Computed values

When tetragonal Sr2Pt4CuGe3 [P-4m2] is calculated with r2SCAN, the distance between the nearest platinum and germanium atoms is 2.48 angstrom, the distance between the nearest platinum and copper atoms is 2.54 angstrom and the distance between the nearest strontium and copper atoms is 3.29 angstrom.
We ran HSE06 on TlCdVBr6 [C2] and found that its maximum absolute local magnetic moment on V (atomic-sphere integration) is 1.84 μ_B.
When triclinic C26H20B2F8N8Pd [P-1] is calculated with r²SCAN+rVV10 shifted to the HSE06 gap, the real part of the refractive index at 589 nm with the electric field 31° off the a axis is 1.51, the 589 nm refractive index for polarization 37° off the c-axis is 1.97 and the RI at 589 nm (vibration direction 41° from b) is 2.16.
We ran r2SCAN on V5Cr4Pd [P4/mmm] and found that its CIELAB lightness L* is 79, its a* (CIELAB colour) is -2, its colour coordinate b* is -4 and its C* is 4.
When monoclinic Ca2TaVO6 [P21/c] is calculated with r²SCAN+U shifted to the HSE06 gap, the calculated optical absorption onset relative to Eg is 0.26 eV, the energy at which direct absorption first reaches 10 per micrometre is 2.96 eV, the 589 nm absorption coefficient due to k-conserving transitions is 0.00 per μm and the ideal solar cell efficiency for a 0.5 μm thick absorber with direct absorption only is 4.4 %.
When monoclinic Ba3FeSb2O6 [C2/m] is calculated with r²SCAN+U, the shear modulus G is 45.5 GPa, the Young modulus is 114 GPa, the Poisson's ratio is 0.25, the calculated density is 6.42 g/cm3, the bulk modulus of elasticity is 76.8 GPa and the universal anisotropy index A^U is 0.39.
When tetragonal SrVO3 [I4/mcm] is calculated with GW (G0W0 from HSE06), the calculated lowest direct bandgap is 1.42 eV, the quasi-particle pole strength at the valence band top is 0.73 and the renormalisation factor Z at the conduction-band minimum is 0.75.
We ran r2SCAN on CaAu6Zn6 [P6/mmm] and found that its unscreened intraband plasma energy is 5.29 eV, its smallest principal Drude plasma energy ħω_p is 4.92 eV, its position of the lowest plasmon resonance is 10.86 eV, its plasmonic quality factor −ε1/ε2 at 633 nm is 1.1, its fraction of incident sunlight absorbed by an opaque specimen is 23 % and its daylight transmittance of a 10 nm film is 24 %.